When the second transition state in the aqueous cleavage of the Si-O bond of Si(OH)2(O⁻)-OSiH3 (a cluster model of SiO2 in an alkali) by H3PO4 (3 further explicit waters, etchant at 1 mol/L, associative path; at this point: Si-O breaks and H transfer) is calculated with ωB97M-V/SMD//B3LYP-D4, the Si–O(leaving group) Wiberg bond index is 0.40, the net atomic charge of the silicon centre from intrinsic atomic orbitals is 1.87 e and the partial charge on the leaving oxygen from intrinsic atomic orbital analysis is -0.92 e.
We ran TASK on r²SCAN geometries on InAs (F-43m) with Ge on 6.25% of the As sites (1.1×10²¹ cm⁻³) (periodic array of neutral dopants, at the undoped r2SCAN+rVV10 lattice, no spin-orbit coupling) (remark: not checked against measurements) and found that its v_doped/v_undoped (band velocity at the Fermi surface, supercell folding corrected) is 1.04, its unfolded spectral weight at the Fermi wave vector kF is 74 %, its Ge contribution to the band at the Fermi level is 14 % and its projected weight of the undoped band on the atom to be replaced, at the Fermi surface is 4.6 %.
We ran PBE0-D3(BJ)//ωB97X-D3(BJ) on the gas-phase dissociation CH3CO → CH2=C=O + H (parent molecule: acetyl radical) (remark: not checked against measurements) and found that its bond strength (BDE, 0 K) is 1.78 eV.
We ran r²SCAN on an O atom (bonded to 1 In and 3 Zn; 3.51 Å from the defect) at interstitial H (charge +1; as a hydroxyl; nearest metals Zn at 2.5 Å, Zn at 2.5 Å, Zn at 2.5 Å, Zn at 2.6 Å and Zn at 2.7 Å) in a-InZnO (In:Zn = 1:3) (remark: such values missed their lab check; a learned potential made the glass; the sign means little, as η is near 1) and found that its nuclear quadrupole coupling constant C_Q of ¹⁷O is -1.65 MHz and its ηQ is 0.99.
We ran HSE06 on nitrogen substituting for oxygen in amorphous gallium zinc oxide with Ga:Zn = 1:1 (n-type limit (EF at the CBM), chemical potentials set by ½N2 and ½O2, original first shell of the O site: Ga at 1.79 Å, Zn at 1.90 and 1.95 Å) (remark: a learned potential made the glass; not checked against measurements, and a related check on crystals missed; a single hole may be bound too weakly; one site in one model) and found that its defect formation energy E^f[X^q] for q = 0 is 4.57 eV.
When an N atom (in H3NSi3; bonded to 3 Si, and to Rh of the surface) of reacted trisilylamine (split into H3NSi3 (on Rh) and 6 × H (on Rh)) on clean (111) surface of rhodium (surface coverage 1.01 nm⁻²) is calculated with r²SCAN ΔSCF on r²SCAN+rVV10 geometries (remark: not checked against measurements; other products may be lower), the XPS chemical shift of N 1s vs. N bonded to 3 Si in SiH3(NSi2H6)(g) (adsorbate-free surface work function added) is -1.70 eV, the initial-state contribution to ΔCEBE(N 1s) w.r.t. N bonded to 3 Si in an isolated SiH3(NSi2H6) molecule, with the work function φ of the adsorbate-free slab added is 1.55 eV and the N 1s binding-energy shift due to final-state effects, relative to nitrogen bonded to 3 silicon atoms in gaseous SiH3(NSi2H6), after adding the work function of the surface without adsorbates is -3.25 eV.
We ran HSE06 on r²SCAN+rVV10 geometries on magnesium- and niobium-codoped wurtzite GaN, with 8.33% and 4.17% of cation sites occupied, respectively (cell and ions relaxed to zero stress, single Ga42Mg4Nb2N48 SQS cell) (remark: this method missed its lab check) and found that its computed bandgap energy (counting any defect levels) is 3.19 eV.
When the reaction [C5H5N]H* + Hf(NMe2)4 → [C5H5N]Hf(NMe2)3* + HNMe2 (Hf(NMe2)4 = tetrakis(dimethylamido)hafnium) at a full inhibitor layer of pyridine (bound by pyridine + H* → C5H6N*; 1.4 per nm²), less one molecule per cell, on OH-terminated amorphous TiO2 (4.1 OH nm⁻²) (cell footprint 1.46 nm²) is calculated with r²SCAN+rVV10 (remark: not checked against measurements; a higher saddle may lie on the way; from a constrained structure, not a true saddle; one patch of a glass that a learned potential made), the ΔETS (vs. separated reactants) is -1.00 eV and the activation energy Ea referenced to the adsorbed state is 1.31 eV.